DFT results

Compound  Case  Method  Remark  Result
amorphous InGaZnO4 with a low mass density of 5.53 g cm⁻³  Ga atom (bonded to 5 O; to 4 O without the defect; 2.37 Å from the defect) at interstitial H (charge -1; as a hydroxyl; nearest metals Ga at 2.4 Å, Zn at 2.5 Å, Ga at 2.7 Å, In at 2.9 Å and Zn at 3.0 Å)  LAK on r2SCAN geometries  such values missed their lab check; a learned potential made the glass; metals trap two of the electrons, and in HSE06 such forms are almost never as stable as charge +1; includes a lasting rearrangement of the glass  ⁷¹Ga NMR quadrupolar coupling parameter C_Q 15.7 MHz
amorphous oxide of Ga and Zn in the atomic ratio 5:1  Ga atom (bonded to 4 O; 3.06 Å from the defect) at interstitial H (charge -1; as a hydroxyl; nearest metals Zn at 2.4 Å, Ga at 2.4 Å, Ga at 2.9 Å, Ga at 3.1 Å and Ga at 3.6 Å)  HSE06 on r2SCAN geometries  such values missed their lab check; a learned potential made the glass; metals trap two of the electrons, and in HSE06 such forms are almost never as stable as charge +1; includes a lasting rearrangement of the glass  ⁷¹Ga NMR quadrupolar coupling parameter C_Q 21.3 MHz
amorphous In-Ga-Zn oxide (In:Ga:Zn = 1:3:2)  Ga atom (bonded to 4 O at 1.81 to 1.87 Å), defect-free, quenched sample 2  HSE06 on r2SCAN geometries  such values missed their lab check; a learned potential made the glass  ⁷¹Ga NMR quadrupolar coupling parameter C_Q 14.9 MHz
amorphous In-Ga-Zn-O (In:Ga:Zn = 2:1:3)  Ga atom (bonded to 4 O at 1.83 to 1.88 Å), defect-free, quenched sample 1  r²SCAN  such values missed their lab check; a learned potential made the glass  ⁷¹Ga NMR quadrupolar coupling parameter C_Q -19.6 MHz; ηQ 0.17
amorphous oxide of In and Ga in the atomic ratio 1:5  Ga atom (bonded to 5 O; to 6 O without the defect; 2.47 Å from the defect) at interstitial H (charge -1; as a hydroxyl; nearest metals Ga at 2.5 Å, In at 2.5 Å, Ga at 2.5 Å, Ga at 2.8 Å and In at 2.9 Å)  HSE06 on r2SCAN geometries  such values missed their lab check; a learned potential made the glass; metals trap two of the electrons, and in HSE06 such forms are almost never as stable as charge +1; the sign means little, as η is near 1  ⁷¹Ga NMR quadrupolar coupling parameter C_Q -26.9 MHz
amorphous In-Ga-Zn-O (In:Ga:Zn = 1:3:6)  Ga atom (bonded to 4 O; to 5 O without the defect; 3.58 Å from the defect) at interstitial H (charge -1; as a hydroxyl; nearest metals Zn at 2.4 Å, Zn at 2.5 Å, Ga at 2.8 Å, Ga at 2.9 Å and Zn at 2.9 Å)  r²SCAN  such values missed their lab check; a learned potential made the glass; it may ionize in a larger cell; metals trap two of the electrons, and in HSE06 such forms are almost never as stable as charge +1; the sign means little, as η is near 1  ⁷¹Ga NMR quadrupolar coupling parameter C_Q 24.3 MHz; ηQ 0.93
amorphous Ga2O3  Ga atom (bonded to 4 O at 1.83 to 1.87 Å), defect-free, quenched sample 3  LAK on r2SCAN geometries  such values missed their lab check; a learned potential made the glass; the sign means little, as η is near 1  ⁷¹Ga NMR quadrupolar coupling parameter C_Q -12.4 MHz
amorphous In-Ga-Zn-O (In:Ga:Zn = 1:4:1)  Ga atom (bonded to 4 O; 2.55 Å from the defect) at interstitial H (charge -1; as a hydroxyl; nearest metals Ga at 2.4 Å, In at 2.4 Å, Ga at 2.6 Å, Ga at 2.7 Å and Ga at 3.3 Å)  LAK on r2SCAN geometries  such values missed their lab check; a learned potential made the glass; metals trap two of the electrons, and in HSE06 such forms are almost never as stable as charge +1; includes a lasting rearrangement of the glass  ⁷¹Ga NMR quadrupolar coupling parameter C_Q -20.7 MHz
amorphous In-Ga-Zn-O (In:Ga:Zn = 2:2:1)  Ga atom (bonded to 4 O; 2.84 Å from the defect) at interstitial H (charge -1; as H on metal; nearest metals Ga at 1.8 Å, In at 1.9 Å, Ga at 2.8 Å, In at 3.1 Å and In at 3.3 Å)  r²SCAN  such values missed their lab check; a learned potential made the glass; usually not the lowest form at this charge  ⁷¹Ga NMR quadrupolar coupling parameter C_Q -18.9 MHz; ηQ 0.19
amorphous oxide of In and Ga in the atomic ratio 3:1  Ga atom (bonded to 4 O; 3.33 Å from the defect) at an O vacancy (charge 0; the missing O was bonded to 2 In and 2 Ga; nearest metals Ga at 1.8 Å, In at 1.9 Å, Ga at 2.2 Å, In at 2.7 Å and Ga at 3.3 Å)  r²SCAN  such values missed their lab check; a learned potential made the glass; it may ionize in a larger cell  ⁷¹Ga NMR quadrupolar coupling parameter C_Q -10.5 MHz; ηQ 0.79
amorphous oxide of In and Ga in the atomic ratio 1:1  Ga atom (bonded to 4 O at 1.81 to 1.88 Å), defect-free, quenched sample 3  LAK on r2SCAN geometries  such values missed their lab check; a learned potential made the glass  ⁷¹Ga NMR quadrupolar coupling parameter C_Q 10.1 MHz
amorphous In-Ga-Zn-O (In:Ga:Zn = 2:1:1)  Ga atom (bonded to 4 O; 2.65 Å from the defect) at interstitial H (charge -1; as H on metal; nearest metals In at 1.8 Å, Ga at 2.6 Å, Zn at 2.7 Å, Zn at 2.7 Å and In at 2.7 Å)  r²SCAN  such values missed their lab check; a learned potential made the glass; usually not the lowest form at this charge; includes a lasting rearrangement of the glass; the sign means little, as η is near 1  ⁷¹Ga NMR quadrupolar coupling parameter C_Q -12.6 MHz; ηQ 0.97
amorphous oxide of Ga and Zn in the atomic ratio 2:1  Ga atom (bonded to 4 O at 1.82 to 1.93 Å), defect-free, quenched sample 1  r2SCAN with semicore states  such values missed their lab check; a learned potential made the glass; the sign means little, as η is near 1  ⁷¹Ga NMR quadrupolar coupling parameter C_Q 24.4 MHz